First-principles data

Formula & Symmetry & Case & Method & Remark & Result \\
\hline
α-Al2O3 & R-3c & vacancy of Al next to interstitial H, charge -1, spin 1/2, about C1 symmetry, nucleus: Al with 6 O at 1.85 to 1.97 Å, 3.99 Å from the atom with the most spin & PBEsol on HSE06 geometries & - & ²⁷Al C$_{Q}$ 2.34 MHz; Voronoi atomic spin population ρ 0.006 electrons \\
Cl on the Al site at the (112)[1$\bar{1}$0] symmetric tilt grain boundary of θ-CuAl$_{2}$ & - & 1.21 solute atoms per nm² & r2SCAN & may include another fault beside the boundary; a lower structure may exist & minimum Cl–Al separation 2.31 angstrom; change in grain boundary normal expansion with respect to the clean boundary 0.11 angstrom \\
electron-impact fragmentation of IrOBr$_{3}$ gas into the cation IrOBr$_{2}$⁺ and the atomic anion Br⁻ & - & - & CCSD(T)//ωB97X-D3(BJ) & not checked against measurements; some of this molecule's thresholds have a large triples correction & thermochemical threshold at 0 K 7.71 eV \\
first transition state in the aqueous oxidation of the Ge-Sn bond of Ge(OH)3-SnH3 (a cluster model of GeSn) by HO2⁻ & - & 3 further explicit waters, etchant at 1 mol/L, multistep oxidation; at this point: Ge-O forms & ωB97M-V/SMD//B3LYP-D4 & - & Wiberg bond index of the Ge–Sn bond to the leaving group 0.87; net atomic charge of the germanium centre from intrinsic atomic orbitals 1.24 e; IAO charge on the leaving Sn 0.53 e; WBI(Ge–O, forming) 0.18 \\
H2S adsorbed on bare Cu(111) & - & coverage 1.14 per nm², intact & rev-vdW-DF2 & - & shortest S-Cu bond length between adsorbate and surface 2.40 angstrom \\
single gas-phase pair of neutral He and S atoms & - & lowest electronic state found, relative to the separate atoms & scalar-relativistic PBE0 & not checked against measurements & interaction energy ΔE$_{int}$ at 0.25 Å 536.4 eV; interaction energy ΔE$_{int}$ at 0.3 Å 382.8 eV; interaction energy ΔE$_{int}$ at 0.35 Å 281.2 eV; interaction energy ΔE$_{int}$ at 0.4 Å 208.2 eV; interaction energy ΔE$_{int}$ at 0.45 Å 154.5 eV; interaction energy ΔE$_{int}$ at 0.5 Å 114.8 eV \\
hydroxylated (101) surface of α-cristobalite SiO$_{2}$, 4.9 OH nm⁻², all single silanols & - & reaction O-VOCl2* + H2O → O-VOCl(OH)* + HCl (co-reactant's ligand exchange; following O-H* + VOCl3 → O-VOCl2* + HCl; the grafted V is bonded to one O of the surface), 1.63 nm² cell & r²SCAN+rVV10 & - & formed V-O bond length in the final state (FS) 1.76 angstrom; formed H-O bond length in the final state (FS) 0.97 angstrom \\
GaN (gallium mononitride) & P6$_{3}$mc, no. 186 & substitutional S on the N site at a pure-edge threading dislocation (b = a), Burgers vector 1/3⟨11-20⟩, line along [0001], glide plane (1-100), core structure: 5/7 ring, one defect per 10.4 Å of line & HSE06 on r²SCAN geometries & not checked against measurements & stable q (core site, E$_{F}$ 51% of the way from VBM to CBM) 1 e; thermodynamically stable defect charge state in bulk, E$_{F}$ at 51% of the band gap above the VBM 1 e; charge transition level ε(+1/-1) at the dislocation core, relative to the bulk VBM 2.66 eV \\
one zinc atom on an unsupported 1T-HfS$_{2}$ monolayer with two sulfur vacancies, one on each side, at the closest possible distance & - & where it lands & r²SCAN+rVV10 & the spin state depends on the k-mesh & Hirshfeld spin population of Zn, N↑ − N↓ 0.13 Bohr magnetons; net spin magnetization 0 Bohr magnetons \\
cleavage of the Ge–O bond by HCl in water for the GeCl$_{2}$(OH)-OGeH$_{3}$ cluster model of GeO$_{2}$ & - & 3 further explicit waters, etchant at 1 mol/L, its parts already together, associative path & ωB97M-V/SMD//B3LYP-D4 & this method missed its lab check & free energy of the pre-reaction complex with respect to the isolated reactants at 25 °C 12.5 kJ/mol; ΔG$_{TS1}$ relative to the sum of the isolated reactants (Ge–Cl bond making, T = 25 °C) 29.8 kJ/mol; free energy of intermediate 1 (adduct) at 25 °C with respect to the separated reactants 27.0 kJ/mol; ΔG of the second intermediate vs. separated reactants (adduct, 25 °C) 25.1 kJ/mol; free energy of the third transition state (Ge-O bond breaking) with respect to the isolated reactants at 25 °C 38.2 kJ/mol; Gibbs free energy of the product complex relative to the separated reactants at 25 °C 25.6 kJ/mol \\
single gas-phase pair of neutral As and In atoms & - & lowest electronic state found, classical scattering by the repulsive part of the potential, by centre-of-mass energy & scalar-relativistic MP2 & not checked against measurements & diffusion cross section at 100 eV 4.52 Å²; diffusion cross section at 300 eV 2.94 Å² \\
CHNCH$_{2}$CH$_{2}$N* → NCH$_{2}$CH$_{2}$N* + CH* on Al/Ni-terminated NiAl(110) & - & - & optB88-vdW//rev-vdW-DF2 & not checked against measurements & reaction energy relative to isolated adsorbed species, without coadsorbate interactions -0.20 eV \\
gas-phase reaction SiH3OCH(CH3)2 → CH3C(CH3)O + SiH4 & - & - & optB88-vdW//PBE0-D3(BJ) & not checked against measurements & reaction enthalpy at 298 K 119.9 kJ/mol \\
single added Al atom in borophosphosilicate glass of composition B:P:Si = 3:2:14 & - & charge +1, mean over cells & r2SCAN & the glass is a bond-switching model & atoms-in-molecules charge of Al at the migration TS 1.39 e; total magnetization at the diffusion saddle point 0 Bohr magnetons; first-neighbor distance of Al at the saddle point for migration 1.94 angstrom; transition-state strain energy of the glass matrix for migration 1.98 eV \\
CrB-type ScSi & Cmcm & (001) top surface, current in that plane and perpendicular to [100], single crystal with fully diffuse surfaces & r²SCAN + a Boltzmann size-effect model & not checked against measurements; its bulk resistivity comes from a calculation that missed its lab check & 295 K resistivity of a square nanowire, 5 nm × 5 nm cross-section 113 μΩ-cm; 295 K resistivity of a square nanowire, 10 nm × 10 nm cross-section 69.0 μΩ-cm; 295 K resistivity of a square nanowire, 20 nm × 20 nm cross-section 47.9 μΩ-cm \\
H$_{3}$PO$_{4}$-assisted hydrolysis of the Si–O bond in Si(OSiH$_{3}$)$_{2}$(CH$_{3}$)-OSiH$_{3}$ (a low-k organosilicate cluster model) in aqueous solution & - & 3 further explicit waters, etchant at 1 mol/L, an alternative to the lowest path found, direct path with no adduct & ωB97M-V/SMD//B3LYP-D4 & this method missed its lab check & Δ‡G at 25 °C (greatest increase from the reactants or any preceding local minimum) 107.0 kJ/mol \\
alpha-quartz germanium(IV) oxide & P3$_{1}$21, no. 152 & F on the O site, charge 0, spin 1/2, about C1 symmetry, nucleus: O with 2 Ge at 1.73 to 1.78 Å, 1.78 Å from the atom with the most spin & r²SCAN on HSE06 geometries & this charge is never the stable one; in a test radical the isotropic part was over 25% off the all-electron value & ¹⁷O hyperfine coupling (A$_{xx}$ + A$_{yy}$ + A$_{zz}$)/3 -88.4 MHz; ¹⁷O dipolar hyperfine coupling T (A∥ = a$_{iso}$ + 2T) -13.9 MHz \\
Ga$_{2}$O$_{3}$ in the amorphous phase & - & Ga atom (with a share of the trapped electrons; neighbours O at 1.88, 1.91 and 1.95 Å; nearest metal Ga at 2.44 Å; 3.81 Å from the defect) at interstitial H (charge -1; as a hydroxyl; nearest metals Ga at 2.4 Å, Ga at 2.5 Å, Ga at 2.5 Å, Ga at 2.6 Å and Ga at 2.7 Å) & HSE06 ΔSCF on r²SCAN geometries & not checked against measurements; a learned potential made the glass; metals trap two of the electrons, and in HSE06 such forms are almost never as stable as charge +1; includes a lasting rearrangement of the glass; without the cell's charged background, about 0.2 eV higher per unit of positive charge & Ga 2p core-level binding energy shift relative to the Ga average in the defect-free film -0.33 eV \\
SiCl$_{4}$ on amorphous InGaZnO$_{4}$ with 6.9 OH/nm² & - & coverage 0.86 per nm², intact & r²SCAN+rVV10 & not checked against measurements; one small patch, and a learned potential made the glass; the surface is metastable, as it has a lower form; at best metastable, as a reacted form is lower in r2SCAN+rVV10 & energy of adsorption, negative when adsorption is favorable -1.26 eV \\
interstitial Hf near the interface of monoclinic HfO2(001) on amorphous SiO2 & - & 1.1 Å into the amorphous SiO2 from interface 2, bonded to 5 O at charge +4, bonded to 6 O at charge -2 & TASK & one site in one model; includes a wider rearrangement of the stack; the defect moves or rebonds away from this site; not converged with the cell's size; the same calculation in HSE06 missed its lab check & trap level E$_{t}$(+4/+2) above E$_{V}$ of monoclinic HfO$_{2}$ 3.38 eV \\
Ti self-diffusion along the (11-21)[1-100] symmetric tilt grain boundary in hcp Ti & - & - & RPBE & the same calculation in r2SCAN missed its lab check; not relaxed in its magnetic state; may depend on the cell's width & Ti self-interstitial migration energy along [11$\bar{2}$$\bar{6}$] 0.55 eV \\
dissociative ionization of gaseous RuF2(NH2) to RuF2⁺ + NH2 + 2e⁻ by electron impact & - & - & CCSD(T)//ωB97X-D3(BJ) & not checked against measurements; a ground state's spin is unsure & thermochemical threshold at 0 K 12.55 eV \\
RhCp(CO)2 adsorbed on Si-terminated MnP-type RhSi(011) (axes b < a < c) & - & - & rev-vdW-DF2 & this method missed its lab check; some starts fell apart, so it may be short-lived & E$_{ad}$ (negative = bound) -1.97 eV; formation energy taking Rh(s), CH$_{4}$(g), H$_{2}$O(g) and H$_{2}$(g) as the reference states 8.19 eV \\
amorphous Al$_{2}$O$_{3}$ layer between (110)-oriented molybdenum electrodes with an additional 6.2 oxygen atoms per square nanometre & - & O atom (bonded to 3 Al at 1.77 to 1.87 Å; 4.7 Å into the amorphous Al2O3 from the electrode's outer plane) in a stack & r2SCAN & one small model of the interface; the stack has a lower, rebuilt form & oxygen net charge from Bader partitioning of the ground-state density -1.72 e; electron accumulation on the atom upon its core ionization, counted over bands within approx. 1 eV of the Fermi level 0.00 \\